## H interstitial near the SiO₂/Si(001) interface (model 2), 0.1 Å into the Si from interface 2, bonded to 2 Si at charge +1, bonded to 1 Si at charge -1
TASK results
remark: one site in one model; its depth differs with its charge; the same calculation in HSE06 missed its lab check
transition level above valence band of Si (0/-1): 1.00 eV